Computed values

r2SCAN gives cadmium diffusing by the vacancy mechanism in RuTi (#221) (occupying the Ru lattice site, associated with a missing Ru atom) a QTAIM charge of Cd in the ground-state configuration of -0.63 e, a μ(Cd) in the lowest-energy state of 0 μ_B, a ground-state relaxation volume of 2.7 Å³, a minimum Cd-Ti distance in the ground state of 2.71 Å and a minimum Cd-Ru distance in the ground state of 3.04 Å.
r2SCAN predicts that cadmium diffusing by the vacancy mechanism in TiN (#225) (occupying the N lattice site, associated with a missing N atom) has a QB(Cd, TS) from Bader charge analysis of -0.34 e, a local magnetic moment on Cd in the transition state of 0 μ_B, a V_rel (saddle point) of 22.5 Å³, a d_min(Cd-N) at the TS of 2.09 Å and a d_min(Cd-Ti) at the TS of 2.37 Å.
r2SCAN gives a substitutional cadmium impurity at the silicon site in NiSi₂ (#225) a q_Bader(Cd) of 0.28 e, a Cd site moment, m(Cd) of 0 μ_B, a trace of the relaxation volume tensor of 5.8 Å³, a nearest Cd–Ni separation of 2.50 Å and a nearest Cd–Si separation of 2.71 Å.
r2SCAN predicts that cadmium diffusing by the vacancy mechanism in Ti₂AlC (#194) (occupying the Al lattice site, associated with a missing Al atom) has a QTAIM charge of Cd in the ground-state configuration of -1.12 e, a μ(Cd) in the lowest-energy state of 0 μ_B, a ground-state relaxation volume of 4.2 Å³, a minimum Cd-Ti distance in the ground state of 2.89 Å and a minimum Cd-Al distance in the ground state of 3.09 Å.
r2SCAN gives a substitutional cadmium impurity at the gallium site next to a nitrogen monovacancy in GaN (charge +2, atom: Cd with 3 N at 2.14 Å, part of the defect) a ground-state Bader charge of Cd of 0.90 e.
r2SCAN+rVV10 predicts that single Cd atom on freestanding 1H-MoSe₂ monolayer with an Se divacancy formed by removing the top and bottom Se atoms of one column (where the adatom comes to rest) has a QTAIM charge of Cd of 0.26 e, a Hirshfeld spin moment of Cd of 0.59 μ_B, a net magnetic moment (spin) of 2 μ_B and a closest Cd–Mo distance of 3.03 Å.
r2SCAN gives an added Cd atom in MoC (#187) (having replaced one C by kick-out, that C pushed off its site) a q_Bader(Cd) of -0.02 e, a Cd site moment, m(Cd) of 0 μ_B, a trace of the relaxation volume tensor of 21.4 Å³, a nearest Cd–C separation of 2.07 Å and a nearest Cd–Mo separation of 2.34 Å.
r2SCAN gives a substitutional cadmium impurity at the silicon site in WSi₂ (#139) a q_Bader(Cd) of 0.01 e, a Cd site moment, m(Cd) of 0 μ_B, a trace of the relaxation volume tensor of 8.3 Å³, a nearest Cd–Si separation of 2.61 Å and a nearest Cd–W separation of 2.69 Å.
r2SCAN predicts that cadmium interstitial migration in MoP (#187) has a QB(Cd, TS) from Bader charge analysis of -0.10 e, a local magnetic moment on Cd in the transition state of 0 μ_B, a V_rel (saddle point) of 24.9 Å³, a d_min(Cd-P) at the TS of 2.28 Å and a d_min(Cd-Mo) at the TS of 2.54 Å.
r2SCAN+rVV10 predicts that single Cd atom on freestanding monolayer 1H-WSe₂ with one W and three adjacent Se atoms removed from the upper face (as-landed position, atom supplied from below) has a QTAIM charge of Cd of 0.43 e, a Hirshfeld spin moment of Cd of 0.00 μ_B, a net magnetic moment (spin) of 0.0 μ_B, a closest Cd–Se distance of 2.68 Å and a closest Cd–W distance of 2.83 Å.